DFT results

Compound  Case  Method  Remark  C_Q(¹¹⁵In) [MHz]  EFG asymmetry parameter η
amorphous InGaZnO4 of low density (4.75 g/cm³)  In atom (bonded to 5 O at 2.07 to 2.25 Å), defect-free, quenched sample 5  DFT-r2SCAN  such values missed their lab check, which had only other elements; a learned potential made the glass  111  0.48